First-principles data

Ba4SnO6 (R-3c), (11-20) surface / r²SCAN / ionization potential: 3.6 eV
BiNi₂Ba₅ (No. 140) / r²SCAN / V/N: 38 A^3/atom